Calculations on the reaction N-H* + Hf(MeCp)2Me(OMe) → N-Hf(MeCp)2(OMe)* + CH4 (Hf(MeCp)2Me(OMe) = methoxo(methyl)bis(methylcyclopentadienyl)hafnium) on amorphous Si3N4 with 4.3 NH2 and 4.3 NH per nm² (1.16 nm² cell, gas at 10 Pa) with transition-state theory on r2SCAN+rVV10 (remark: this method missed its lab check on sticking probabilities; its edge-sharing tetrahedra may be unusually reactive; one patch of a glass that a learned potential made; the slab has a lower form; with estimated vibrations) yield a log10 of the net rate per site in s⁻¹, ignoring competing reactions (150 °C) of -4.9, a log10 of the net rate per site in s⁻¹, ignoring competing reactions (250 °C) of -4.8, a log10 of the net rate per site in s⁻¹, ignoring competing reactions (350 °C) of -4.8 and a log10 of the net rate per site in s⁻¹, ignoring competing reactions (450 °C) of -4.8.

With transition-state theory on rev-vdW-DF2//r2SCAN+rVV10, we obtain for the reaction C2H5O* + H* → EtOH at a full inhibitor layer of ethanol (bound by EtOH + OH* → C2H5O* + H2O; 5.9 per nm²) on OH-terminated amorphous HfO2 (6.7 OH nm⁻²) (1.19 nm² supercell) (remark: r2SCAN+rVV10 missed its lab check on layers' densities and losses; one patch of a glass that a learned potential made; the loss may only thin the layer) a log10 of the net rate per site in s⁻¹, ignoring competing reactions (150 °C) of 8.4, a log10 of the net rate per site in s⁻¹, ignoring competing reactions (250 °C) of 9.7, a log10 of the net rate per site in s⁻¹, ignoring competing reactions (350 °C) of 10.4 and a log10 of the net rate per site in s⁻¹, ignoring competing reactions (450 °C) of 10.9.